Computed values

r2SCAN run on Y2ScGa2 (space group P4/mbm) finished: density of states within about 0.4 eV of the Fermi level = 0.878 states/eV per atom
HSE06 run on Rb2Sc2Bi2Se (space group I4/mmm), neutral O interstitial (O_i), supercell of 35 atoms finished: density of states within about 0.4 eV of the Fermi level = 0.087 states/eV per atom